O vacancy near the interface of SiO2 on polar 4H-SiC surfaces, 2.6 Å into the amorphous SiO2 from interface 2, the C face, (000-1), of 4H-SiC against SiO2, total charge 0, reaction: Si-Si + H2O → Si-OH + H-Si by DFT-r2SCAN (remark: one path at one site in one model; the top is that of the reactants' approach, before the bond breaks; the reactants have a lower arrangement; the bond breaks after this top; not checked against measurements) => forward barrier 0.83 eV